Computed values

D019 Mg0.25Cd0.75, indium replacing cadmium (In_Cd), 1 in 18 / PBE / energy of substitution 0.15 eV
Mn3Fe3Co2 in P-4m2, Ag substituting for Mn (next to 4 Fe and 4 Mn), 1 in 12 / SevenNet-l3i5 (machine-learned potential) / energy of substitution 1.72 eV
ordered Ge0.875Sn0.125 in P3m1, trigonal, antimony replacing germanium (Sb_Ge) (site 6 of 7), 1 in 28 / MACE-MPA-0 (machine-learned potential) / energy of substitution 0.31 eV
InNa3O2 in Pmmm, orthorhombic, lead replacing indium (Pb_In), 1 in 4 / PET-MAD-S 1.6 (machine-learned potential) / energy of substitution 0.08 eV
ordered GaAs0.5Sb0.5 in P3m1, trigonal, selenium replacing arsenic (Se_As) (site 3 of 3), 1 in 9 / RPBE (remark: doubtful: it includes the strain energy of another functional's geometry) / energy of substitution -0.05 eV
Cs2GeCS in P-6m2, hexagonal, antimony replacing germanium (Sb_Ge), 1 in 7 / PBE+D3 (remark: doubtful: it includes the strain energy of another functional's geometry) / energy of substitution -0.22 eV
CdGeO3 in R-3c, rhombohedral, antimony replacing germanium (Sb_Ge), 1 in 8 / LAK (remark: doubtful: it includes the strain energy of another functional's geometry) / energy of substitution 1.61 eV
ordered In0.4Ga0.6As0.6Sb0.4 in P1, triclinic, germanium replacing antimony (Ge_Sb) (next to 1 Ga and 3 In), 1 in 6 / SevenNet-l3i5 (machine-learned potential) / energy of substitution 0.12 eV
W2MoSi6 in C222, orthorhombic, vanadium replacing tungsten, 1 in 8 / PBEsol / energy of substitution -0.84 eV
Ir7Pt in P-1, Ga substituting for Pt, 1 in 4 / PBE / energy of substitution -0.79 eV
MgZn2O3 in P3m1, trigonal, antimony replacing magnesium (Sb_Mg) (site 2 of 2), 1 in 6 / PET-OMat-S (machine-learned potential) / energy of substitution 5.49 eV
GaAlNP in P3m1, trigonal, carbon replacing nitrogen (C_N), 1 in 9 / PBE (remark: doubtful) / energy of substitution 1.49 eV